DFT results

With transition-state theory on HSE06-D3(BJ)//r2SCAN+rVV10 with a ωB97M-V cluster correction, we obtain for the etch step (*O)Si(OH)3 + H2O(g) → *OH + Si(OH)4(g) (H2O breaking the last Si-O back bond, with a neighbouring group of the surface as the proton's relay; once the site has reacted with 2 H2O) on hydroxylated α-quartz SiO2(10-10) with 7.6 vicinal silanols nm⁻² (cell area 1.31 nm²) (remark: r2SCAN+rVV10 missed its lab check on barriers) a log10(r/s⁻¹) for barrier crossing per vacant site from the gas at 1 Torr and 250 °C of -11.6, a log10(r/s⁻¹) for barrier crossing per vacant site from the gas at 1 Torr and 600 °C of -6.4, a log10 of the elementary-step rate constant in s⁻¹ from the adsorbed state at T = 25 °C of -21.4, a log10 of the elementary-step rate constant in s⁻¹ from the adsorbed state at T = 250 °C of -6.9 and a log10 of the elementary-step rate constant in s⁻¹ from the adsorbed state at T = 600 °C of 0.8.
Calculations on the reaction H2(g) + C2H5* → H* + C2H6(g) (exchange with a surface group; the molecule's H atom bonds to the surface group's C atom, and the rest of the molecule stays on the surface) at a surface In atom on H-terminated InN(0001) apart from the reaction site (H coverage of 3/4 monolayer, adjacent In-H group, surface supercell of 1.30 nm²) with transition-state theory on RPBE//r2SCAN+rVV10 (remark: not checked against measurements) yield a log10(rate/s⁻¹) per free site from the gas at 1 Torr, 400 °C of -4.1, a log10(rate/s⁻¹) per free site from the gas at 1 Torr, 550 °C of -2.7 and a log10(rate/s⁻¹) per free site from the gas at 1 Torr, 700 °C of -1.7.
Calculations on the ligand transfer O* + SO2Cl2 → O-SO2Cl* + Cl*, which hands Cl to a top Sc atom (originally bonded to 5 O) on (111)-oriented bixbyite Sc2O3 with a clean surface (1.67 nm² supercell) with transition-state theory on rev-vdW-DF2//r2SCAN+rVV10 (remark: not checked against measurements; the ligand ends on another atom) yield a log10(rate/s⁻¹) per free site, from the gas at 1 Torr and 150 °C of 1.1, a log10(rate/s⁻¹) per free site, from the gas at 1 Torr and 250 °C of 0.9, a log10(rate/s⁻¹) per free site, from the gas at 1 Torr and 350 °C of 0.8, a log10 k_ads→TS (s⁻¹) at 150 °C, adsorbed state as reactant of 5.1, a log10 k_ads→TS (s⁻¹) at 250 °C, adsorbed state as reactant of 6.4 and a log10 k_ads→TS (s⁻¹) at 350 °C, adsorbed state as reactant of 7.3.
Calculations on the etch step *TiCl2 + HCl(g) → *TiCl2-Cl + H (on 1 O) (HCl splitting its H-Cl bond; once the site has reacted with 2 HCl) on bare anatase TiO2(001) (1.28 nm² supercell) with transition-state theory on ωB97M-V//r2SCAN+rVV10 (remark: not checked against measurements; the reference surface relaxed to a lower form; the surface is metastable, as it has a lower form) yield a log10(rate/s⁻¹) per free site, from the gas at 1 Torr and 25 °C of 4.2, a log10(rate/s⁻¹) per free site, from the gas at 1 Torr and 250 °C of 3.5, a log10(rate/s⁻¹) per free site, from the gas at 1 Torr and 600 °C of 3.2, a log10 k_ads→TS (s⁻¹) at 25 °C, adsorbed state as reactant of 9.5, a log10 k_ads→TS (s⁻¹) at 250 °C, adsorbed state as reactant of 10.5 and a log10 k_ads→TS (s⁻¹) at 600 °C, adsorbed state as reactant of 10.9.
With transition-state theory on RPBE//r2SCAN+rVV10, we obtain for the etch step *GaF + *NH + HF(g) → *GaF-F + *NH-H (HF splitting its H-F bond over GaF and NH) on GaN(10-10), with one F on each top Ga and one H on each top N (0.99 nm² cell) (remark: not checked against measurements) a log10(r/s⁻¹) for barrier crossing per vacant site from the gas at 1 Torr and 25 °C of -26.0, a log10(r/s⁻¹) for barrier crossing per vacant site from the gas at 1 Torr and 250 °C of -13.9, a log10(r/s⁻¹) for barrier crossing per vacant site from the gas at 1 Torr and 600 °C of -7.4 and a log10 of the elementary-step rate constant in s⁻¹ from the adsorbed state at T = 25 °C of -18.7.
Calculations on the ligand transfer F* + SiBr(CH3)3 → Br* + SiF(CH3)3, which hands Br to a top La atom (originally bonded to 9 F) on LaF3 (0001) surface (1.33 nm² supercell) with transition-state theory on HSE06-D3(BJ)//r2SCAN+rVV10 (remark: r2SCAN+rVV10 missed its lab check on barriers) yield a log10(rate/s⁻¹) per free site, from the gas at 1 Torr and 150 °C of -1.2, a log10(rate/s⁻¹) per free site, from the gas at 1 Torr and 250 °C of -1.0, a log10(rate/s⁻¹) per free site, from the gas at 1 Torr and 350 °C of -0.9, a log10 k_ads→TS (s⁻¹) at 150 °C, adsorbed state as reactant of 2.5, a log10 k_ads→TS (s⁻¹) at 250 °C, adsorbed state as reactant of 4.2 and a log10 k_ads→TS (s⁻¹) at 350 °C, adsorbed state as reactant of 5.3.
Calculations on the reaction PH3(g) → PH2* + H* (dissociative adsorption; PH2 goes to the Ga atom and H to the As atom) at two bonded surface atoms (bare Ga and bare As) on clean GaAs(111)A-2×2 (1.66 nm² cell) with transition-state theory on ωB97M-V//r2SCAN+rVV10 (remark: r2SCAN+rVV10 missed its lab check on barriers) yield a log10(rate/s⁻¹) per free site from the gas at 1 Torr, 400 °C of -5.4, a log10(rate/s⁻¹) per free site from the gas at 1 Torr, 550 °C of -3.9, a log10(rate/s⁻¹) per free site from the gas at 1 Torr, 700 °C of -2.8, a log10 k_ads→TS (k in s⁻¹) at 400 °C of 1.4, a log10 k_ads→TS (k in s⁻¹) at 550 °C of 3.3 and a log10 k_ads→TS (k in s⁻¹) at 700 °C of 4.7.
With transition-state theory on HSE06-D3(BJ)//r2SCAN+rVV10, we obtain for the etch step HCl(g) → Cl (on 1 Zn) + H (on 1 S), with the surface's Zn-S parted (HCl splitting its H-Cl bond, starting over Zn and S) on bare zinc-blende ZnS(110) (cell area 1.22 nm²) (remark: not checked against measurements; a lower path may exist) a log10(r/s⁻¹) for barrier crossing per vacant site from the gas at 1 Torr and 25 °C of 2.0, a log10(r/s⁻¹) for barrier crossing per vacant site from the gas at 1 Torr and 250 °C of 2.4, a log10(r/s⁻¹) for barrier crossing per vacant site from the gas at 1 Torr and 600 °C of 2.7, a log10 of the elementary-step rate constant in s⁻¹ from the adsorbed state at T = 25 °C of 2.5, a log10 of the elementary-step rate constant in s⁻¹ from the adsorbed state at T = 250 °C of 7.0 and a log10 of the elementary-step rate constant in s⁻¹ from the adsorbed state at T = 600 °C of 9.4.